DFT results

Compound; Symmetry; Method; Volume [Å³/atom]
Bi₂NbTa; No. 44; r²SCAN; 23.0
ZrTiBa₂O₆; No. 123; rigid-ion Morse (force field); 13.9